Pd6InBi2 intermetallic (P-62m, no. 189), (10-10) facet, slab thickness = 19.5 Å
functional: PBEsol
density of states within about 0.2 eV of the Fermi energy: 0.337 states/eV per atom

Mo5Cr3N8 (molybdenum chromium nitride) (Pmm2, no. 25), neutral missing Mo atom (site 3 of 4), simulation box of 32 atoms
functional: PBEsol+DMFT
long-time d-shell moment in the paramagnet (maximum over sites): 0.395 Bohr magnetons
max. d-shell μ_inst: 1.932 Bohr magnetons